{"compound": "ordered WS0.5SeTe0.5", "space_group": "P3m1", "system": "Br(Se) (site 3 of 4), 25% Br doping", "method": "rev-vdW-DF2", "remark": "doubtful", "total spin moment per cell [μB]": 0.283, "largest atomic spin magnetic moment [μB]": 0.187}
{"compound": "ordered Sn0.2Si0.8C", "space_group": "R3m", "system": "neutral Li(i), 30 atoms per supercell", "method": "r2SCAN", "remark": "doubtful: the moment doesn't fit the electron count, so bands are partly filled on this k-mesh", "total spin moment per cell [μB]": 0.599, "largest atomic spin magnetic moment [μB]": 0.015}